Simulation summary

With harmonic transition-state theory on optB88-vdW//rev-vdW-DF2, we obtain for the reaction Sc(Me-amd)(Cp)* → Sc(Cp)* + Me-amd* on Sc/Si-terminated ScSi(010) (axes c < a < b) (Me-amd: N,N'-dimethylacetamidinate) (remark: the same calculation in rev-vdW-DF2 missed its lab check on barriers) a 200 °C forward rate constant, log10(k/s⁻¹) of -7.7, a 300 °C forward rate constant, log10(k/s⁻¹) of -4.0, a 400 °C forward rate constant, log10(k/s⁻¹) of -1.5 and a log10 of the reverse rate constant in s⁻¹ at 300 °C, per site at unit coverages of 7.4.

Calculations on AlCpCl2* dissociating to AlCpCl* + Cl* on the mixed Al/Ru termination of RuAl(110) with harmonic transition-state theory on RPBE//rev-vdW-DF2 yield a log10 of the reaction probability per gas-surface collision at 300 °C of 0.0.

Calculations on a lanthanum–tantalum defect pair (LaZr–TaHf) in ordered Hf$_{0.5}$Zr$_{0.5}$O$_{2}$ (Pc, No. 7) (polar orthorhombic phase, Hf and Zr in alternate (001) planes, charge -1, spin 1/2, about C1 symmetry, nucleus: O with 1 Ta at 2.07 Å, 2 Zr at 2.13 to 2.25 Å and 1 Hf at 2.29 Å, 2.07 Å from the atom with the most spin) with DD-PBE0 on HSE06 geometries yield a Fermi contact hyperfine coupling a$_{iso}$ of ¹⁷O of 1.86 MHz, an axial component of the ¹⁷O hyperfine tensor, (A∥ − A$_{iso}$)/2 of -3.12 MHz, a ¹⁷O C$_{Q}$ of -1.66 MHz and a net unpaired spin inside the atomic Voronoi polyhedron of 0.029 electrons.

Calculations on a Ga vacancy with added 2 H near the interface of Al2O3 on GaN(0001) (0.8 Å into the GaN from interface 1, the Ga face, (0001), of GaN against Al2O3) with HSE06 (remark: one site in one model; the defect moves or rebonds away from this site; includes a wider rearrangement of the stack; not checked against measurements) yield a defect passivation energy with a reservoir of H$_{2}$ molecules and a mid-gap Fermi level in GaN (negative for an exothermic reaction) of -5.05 eV.

Calculations on a C atom (bonded to 3 H and C; one of 3 alike) of intact adsorbed dicobalt hexacarbonyl tert-butylacetylene on 0.25 ML O(fcc)/Ir(111)-(2×2) (coverage 0.98 × 10¹⁴ cm⁻²) with RPBE ΔSCF on r²SCAN+rVV10 geometries (remark: not checked against measurements; at best metastable, as a reacted form is lower) yield a core-level C 1s binding-energy shift (relative to C bonded to 3 H and C in gaseous CCTBA, after adding the adsorbate-free surface's work function) of -1.16 eV.

With r2SCAN, we obtain for wurtzite GaN alloyed with Zn and Ge at 16.7% and 16.7% of the cation sites, respectively (zero stress, single Ga$_{32}$Zn$_{8}$Ge$_{8}$N$_{48}$ SQS, lowest-energy unconstrained switching path found, 48 f.u. reversed) (remark: not checked against measurements) a ΔE$_{sw}$ (switching barrier) of 103.0 meV per formula unit.

Calculations on tin substituting for gallium near the interface of amorphous HfO$_{2}$ on amorphous InGa$_{3}$Zn$_{2}$O$_{8}$ (0.4 Å from interface 2 in a-InGa$_{3}$Zn$_{2}$O$_{8}$, coordinated by 4 O) with HISS (remark: one site in one model; not converged with the cell's size; the same calculation in HSE06 missed its lab check) yield an effective U for charge state 0 of -0.57 eV.

Calculations on the reaction Hdmap* → dmap* + H* on Al-terminated NiAl(100) (Hdmap: 1-dimethylamino-2-propanol, dmap: 1-dimethylamino-2-propoxide) with RPBE//rev-vdW-DF2 (remark: not checked against measurements) yield a reaction energy E$_{rxn}$, non-interacting separate adsorbates of -1.43 eV.

Calculations on a substitutional iridium impurity at the boron site (IrB) in zinc-blende boron phosphide (μ$_{i}$ = μ$_{i}$(pure element) for every species) with rev-vdW-DF2 with HSE06 band edges (remark: not checked against measurements) yield a formation energy ΔE$_{f}$ with the Fermi level at the center of the bandgap of 3.43 eV and a defect charge state q (E$_{F}$ at midgap) of 0.00 e.

With transition-state theory on RPBE//r²SCAN+rVV10, we obtain for the reaction O-H* + AlMe2(OiPr) → O-AlMe(OiPr)* + CH4 (first ligand exchange) on Ge(100)-2×1 covered by OH and H (one each per dimer), same-side OH arrangement along the dimer row (cell cross-section 1.28 nm² parallel to the surface) (remark: r2SCAN+rVV10 missed its lab check on barriers) a log10(k/s⁻¹) from the adsorbed state at 100 °C of 5.2, a log10(k/s⁻¹) from the adsorbed state at 200 °C of 6.9, a log10(k/s⁻¹) from the adsorbed state at 300 °C of 8.0 and a log10(k/s⁻¹) from the adsorbed state at 400 °C of 8.8.

Calculations on a single N atom on freestanding graphene with a pore formed by removing one C₆ ring and replacing the 6 edge atoms with O (TS geometry for crossing the membrane) with RPBE-D3(0) on r²SCAN+rVV10 geometries (remark: bonds of the sheet break open; the spin state depends on the k-mesh) yield a net spin magnetic moment μ$_{s}$ of 0.00 Bohr magnetons.

With r2SCAN, we obtain for interstitial oxygen ($\mathrm{O_{i}}$) in titanium carbide (TiC) (Fm$\bar{3}$m, No. 225) (most stable configuration, O on the site of a displaced C atom, 6 Ti and 1 C neighboring O, host C left off lattice positions) (remark: rough, from a coarse k-mesh) a relaxation volume of 6.2 Å3.

With r²SCAN molecular dynamics, we obtain for one impact of a neutral 25 eV Kr atom on amorphous SiO$_{2}$ with 1.4 free OH groups per nm² (normal impact, in-plane distance from the aim point 0.34 Å for O (depth 0.6 Å) and 1.46 Å for Si (depth 1.2 Å), sample at 0 K, depths referenced to the topmost host atom, negative outward) (remark: one trajectory, not a mean; a learned potential made the glass) an instantaneous penetration depth of the projectile at 59.7 fs of 0.46 Å, an instantaneous penetration depth of the projectile at 79.2 fs of 0.99 Å, an instantaneous penetration depth of the projectile at 149.7 fs of 2.40 Å, an instantaneous penetration depth of the projectile at 250.2 fs of 3.68 Å, an instantaneous penetration depth of the projectile at 398.7 fs of 2.79 Å and an instantaneous penetration depth of the projectile at 560.7 fs of 1.46 Å.

Calculations on a Ga atom (bonded to 5 O at 1.83 to 1.98 Å) in amorphous InGaO_x (In/Ga = 1/1) (melt-quench model no. 6, without defects) with HSE06 on r²SCAN geometries (remark: such values missed their lab check; a learned potential made the glass) yield a ⁷¹Ga QCC (C_Q) of 29.0 MHz.

Calculations on the Si-N cleavage reaction in silicon nitride wet etching by aqueous H$_{2}$PO$_{4}$⁻ (model cluster Si(NHSiH$_{3}$)(NH$_{2}$)$_{2}$-NHSiH$_{3}$) (extra explicit waters: 3, etchant: 1 M, mechanism: associative) with r²SCAN-D4/SMD//B3LYP-D4 (remark: this method missed its lab check; ωB97M-V's Si-N barriers are far below those from measured etch rates) yield a Gibbs free energy barrier at 25 °C (largest rise from the reactants or any preceding minimum) of 33.5 kJ mol⁻¹ and a log10 of the Eyring rate constant per bond (s⁻¹) at 25 °C and 1 M etchant of 6.9.

Calculations on a titanium–vacancy defect pair (TiSi–VN) in beta-silicon nitride (nitrogen site having 3 silicon neighbours, mean distance 1.74 Å, excess of spin-up over spin-down worth 1 μB at charge -2 and 2 μB at charge -3) with r²SCAN + one-dimensional multiphonon theory with HSE06 coupling (remark: the spin is unsure; the repulsion is overstated; such values missed their lab check badly, and real capture can be far faster) yield an electron capture cross section by direct multiphonon emission at 300 K for the defect in charge state -2 of 3.5e-22 cm².

With r2SCAN, we obtain for an O atom (bonded to 3 Ga at 1.82 to 1.90 Å) (the higher in coupling of 2 such) in amorphous InGaO_x (In/Ga = 1/5) (melt-quench model no. 4, without defects) (remark: such values missed their lab check; a learned potential made the glass) a ¹⁷O QCC (C_Q) of 5.01 MHz and a η (EFG) of 0.82.

With G0W0@ωB97X-D3(BJ)//ωB97X-D3(BJ), we obtain for gaseous WClBr3 (name: tribromochlorotungsten) (remark: not checked against measurements) a binding energy of the occupied level numbered 1 from the HOMO, degenerate sets counted once of 8.2 eV, a binding energy of the occupied level numbered 2 from the HOMO, degenerate sets counted once of 10.8 eV, a binding energy of the occupied level numbered 3 from the HOMO, degenerate sets counted once of 11.0 eV, a binding energy of the occupied level numbered 4 from the HOMO, degenerate sets counted once of 11.3 eV, a binding energy of the occupied level numbered 5 from the HOMO, degenerate sets counted once of 11.9 eV and a binding energy of the occupied level numbered 6 from the HOMO, degenerate sets counted once of 12.3 eV.

Calculations on the reaction Sn(NMe2)3* + F* + HNMe2(g) → Sn(NMe2)4* + HF(g) at a top Sn atom (originally bonded to 6 F) on (001) SnF$_{4}$ surface (simulation cell with a 1.65 nm² cross-section parallel to the surface) with r²SCAN+rVV10 (remark: not checked against measurements; a state may be metastable) yield a ΔE of ligand uptake of 0.82 eV.

Calculations on RuCp2 adsorbed on fluorinated wurtzite ZnO(0001), with 5.6 bridging F per nm² (molecular adsorption, coverage 0.92 nm⁻²) with r²SCAN+rVV10 (remark: the slab has an unscreened polarization field; a bond of the surface opens) yield a shortest bond from adsorbate C to surface Zn of 2.56 Å and a largest C-C bond length change upon adsorption of 0.013 Å.

With r²SCAN-D4/SMD//B3LYP-D4 with no outer waters, we obtain for the aqueous conversion of [TaO(C6H5O7)(OH)2]²⁻ (distorted octahedral, singlet, ligand bound by 1 alcohol O and 2 carboxyl O, protonated at carboxyl O) to [Ta(C6H5O7)(OH)4]²⁻ (octahedral, singlet, ligand bound by 1 alcohol O and 1 carboxyl O, protonated at carboxyl O) (balanced by liquid water; ligand, in any protonation state: citrate) (remark: not checked against measurements) a standard-state Gibbs free energy change (25 °C) of 24.0 kJ mol⁻¹.

Calculations on a Zn atom (bonded to 3 O at 1.88 to 1.92 Å) in amorphous InZnO_x (In/Zn = 1/3) (melt-quench model no. 6, without defects) with HSE06 on r²SCAN geometries (remark: such values missed their lab check; a learned potential made the glass) yield a ⁶⁷Zn NQCC (C_Q) of 55.8 MHz.

Calculations on a bilayer of PtSSe (S-Pt-Se from the bottom) in AbC BcA stacking (atomic planes listed from the bottom, A/B/C for anions and a/b/c for cations) with HSE06-D3(BJ) on r²SCAN+rVV10 geometries (remark: not checked against measurements) yield a Δφ (electrostatic potential in vacuum, above minus below) of 1428.8 mV.

Calculations on bromine transfer to the surface (MoO$_{2}$Br$_{2}$* → MoO$_{2}$Br* + Br*) on tetragonal MoSi$_{2}$(112) with Si termination and an initial Si adatom density of 16.9 nm⁻² (1.24 nm² of surface per periodic cell) with r²SCAN+rVV10//rev-vdW-DF2 (remark: the same calculation in rev-vdW-DF2 missed its lab check on clean surfaces' barriers; the surface itself rearranges; the layer rearranges into a lower form than its reference; the layer has a lower arrangement that the search missed; counts from the reactant's rearranged layer; the top may be too high, as its layer is in a higher form than the reactant's) yield an E$_{a}$ from the adsorbed reactant of 0.13 eV.

With HSE06, we obtain for the Ga_Si substitutional defect near the Si$_{3}$N$_{4}$/GaN interface, polar-face model (depth 4.0 Å in a-Si$_{3}$N$_{4}$ from interface 1 with the Ga face (0001) of GaN, site with 4 N neighbours) (remark: one site in one model; its rebonding leaves an atom further out short of a bond) a net spin magnetic moment in charge state +1 of 0.00 Bohr magnetons, a minimum bond length at the Ga atom (Ga–N bond), charge state +1 of 1.822 Å and a partial charge of the gallium atom from intrinsic atomic orbitals, charge state +1 of 0.88 e.

Calculations on the homogeneous gas reaction in which TiH$_{3}$I and BH$_{3}$ swap ligands to yield TiH$_{4}$ and BH$_{2}$I with CCSD(T)//ωB97X-D3(BJ) (remark: not checked against measurements) yield an enthalpy change of the reaction at 298 K of 133.5 kJ mol⁻¹.

Calculations on the gas-phase ligand exchange Ru(Me-amd)2(CO)2 + SiH(CH3)3 → RuH(Me-amd)(CO)2 + Si(CH3)3(N(C(CH3)(NCH3))(CH3)) (Me-amd: N,N'-dimethylacetamidinate) with r²SCAN-D4//ωB97X-D3(BJ) (remark: not checked against measurements; part of the path wasn't followed, so the barrier may be higher) yield an enthalpic barrier at 298 K from infinitely separated reactants along the singlet reaction path of 83.6 kJ mol⁻¹.

Calculations on MoI dissociation (MoI* → Mo* + I*) on Mo$_{3}$Si(110), Si terminated, at an Si precoverage of 11.8 per nm² (1.35 nm² of surface per periodic cell) with rev-vdW-DF2 (remark: the barrier may be too high, as the path starts above the reactants' lowest state; the surface itself rearranges) yield a r(Mo···I) of the scissile bond in the transition structure of 3.63 Å, a magnitude of the imaginary vibrational wavenumber at the saddle point, slab kept rigid of 32 cm-1, a Q$_{ads}$^TS (Bader, net) of -0.15 e and a ZPE difference between transition state and initial state of -0.01 eV.

With DD-RSH-CAM, we obtain for a substitutional rhenium impurity at the dysprosium site (ReDy) in C-type dysprosium oxide (lattice site of multiplicity 8 and Wyckoff letter a, bonded to 6 O, bond lengths averaging 2.28 Å) a shortest Re–O separation, defect charge +1 of 2.06 Å, a displacement of Re from the lattice site in charge state +1 of 0.00 Å, a shortest Re–O separation, defect charge 0 of 2.14 Å, a displacement of Re from the lattice site in charge state 0 of 0.00 Å, a shortest Re–O separation, defect charge -1 of 2.21 Å and a displacement of Re from the lattice site in charge state -1 of 0.08 Å.

Calculations on Pt(CH$_{3}$)$_{2}$(CO)* dissociation into Pt(CH$_{3}$)$_{2}$* and CO* on Pt(111) with rev-vdW-DF2 (remark: this method missed its lab check) yield an E$_{a}$ from the adsorbed reactant of 0.25 eV.

With CCSD(T)//ωB97X-D3(BJ), we obtain for the gas-phase dissociative electron attachment e⁻ + GaF3(OMe2) → GaF2(OMe2) + F⁻ (remark: not checked against measurements) a thermochemical threshold at 0 K of 2.38 eV.

With HSE06 on r²SCAN geometries, we obtain for a Ga atom (bonded to 4 O; 3.66 Å from the defect) at an O vacancy holding one H (charge -1; as H on metal; the missing O was bonded to 1 Ga and 3 Zn; nearest metals Zn at 1.9 Å, Zn at 2.0 Å, Ga at 2.1 Å, Zn at 2.7 Å and Ga at 2.8 Å) in a-InGaZnO (In:Ga:Zn = 1:3:6) (remark: such values missed their lab check; a learned potential made the glass; metals trap two of the electrons, and in HSE06 such forms are almost never as stable as charge +1) a ⁷¹Ga QCC (C_Q) of 15.8 MHz.